[PBE] KLiH2O2 (space group Pm), (100) biaxial strain, ε = -3%: calculated minimum vertical band gap = 3.079 eV
[PBE+U] CsSrVO4 (space group P212121): maximum site-projected spin moment = 0.000 μB
[PET-OMat-S (machine-learned potential)] Ni2InSn (space group Fm-3m) (remark: without LO-TO splitting): highest Γ-point phonon frequency = 156 cm-1
[MACE-MPA-0 (machine-learned potential)] Mn2FeCo (space group Pmm2), -2% uniaxial strain along [001]: strain energy = 3.791 meV per atom, uniaxial stress (tension positive) = -5.751 GPa
[PBE] AgSn2 (space group P6/mmm), pressure: 4 GPa: a = 5.185 angstrom, c-axis length = 3.004 angstrom, ρ = 8.197 g/cc, average nearest-neighbor distance = 2.997 angstrom, smallest first-neighbour distance of tin = 2.994 angstrom, distance from Sn to its farthest first-shell neighbor = 3.349 angstrom
[PBE+D3(BJ)] Mg3HgO4 (space group Cmmm): bulk modulus B = 145 GPa
[PBE] BiVN2F2 (space group Cmmm), sheared by +4.5% between the [001] and [100] axes: average nearest-neighbor distance = 1.996 angstrom, smallest first-neighbour distance of fluorine = 2.112 angstrom, distance from F to its farthest first-shell neighbor = 2.112 angstrom
[PBE+U] Ni2VTeO6 (space group R3): maximum site-projected spin moment = 1.760 μB
[PBE] CdZn5S3Se3 (space group Cm), (001) biaxial strain, ε = -0.5%: calculated VBM–CBM gap = 1.5 eV
[r²SCAN] BaVBi2 (space group I4/mmm): magnetic moment = 0.0 Bohr magnetons per atom
[LDA] LiMg2 (space group P-3m1): near-Fermi-level density of states (DOS, window half-width ≈ 0.2 eV) = 0.427 states/eV per atom
[vdW-DF-C09] RuO2 (space group Pa-3): ΔH_f = -1.4 eV per atom; vs measured: RuO2 (P42/mnm): formation enthalpy = -305 kJ/mol
[PBE] K2AgCrF6 (space group Fm-3m): V/N = 16 Å^3/atom
[PBEsol] Sr2ZrSnO6 (space group P4/m): reciprocal of the direction-averaged inverse hole effective mass = 1.129 m_e
[HSE06] InGaAlP3 (space group P3m1): calculated VBM–CBM gap = 1.7 eV
[PBE] CdHgSeTe (space group P3m1): V/N = 33 Å^3/atom
[PBEsol] vacancy-ordered double perovskite potassium hexachlorotitanate: lowest q = 0 optical phonon frequency ν_opt (minus sign if imaginary) = -25.69 cm-1, ε_∞ (isotropic average) = 3.566, n_avg (long-wavelength limit, mean over directions) = 1.889, extraordinary minus ordinary refractive index = 0.000
[PBEsol] HfGeSi4N8 (space group I-4), +1.5% uniaxial deformation along [001], cell otherwise fixed (remark: doubtful): reciprocal of the direction-averaged inverse hole effective mass = 2.411 m_e
[LDA] KLaTe2 (space group R-3m): ΔH_f = -1.5 eV per atom
[PBE] Li2AgCl3 (space group Immm), (100) biaxial strain, ε = +0.8%: effective mass of electrons = 0.44 m_e
[PBE+SOC] silver subfluoride (Ag2F): lowest q = 0 optical phonon frequency ν_opt (minus sign if imaginary) = 83.67 cm-1
[rev-vdW-DF2] Sn4S2SeTe (space group Pm), -1% biaxial strain in the (001) plane: strain energy = 1.477 meV per atom, average in-plane stress (tensile positive) = -0.833 GPa
[Stillinger-Weber (force field)] ordered Cd0.5Hg0.5Te (space group R3m), under uniaxial strain of -0.5% in the [1-100] direction: V/N = 34 Å^3/atom
[PBEsol] ordered Ta0.5Nb0.5P (space group Pmc21): V/N = 16 Å^3/atom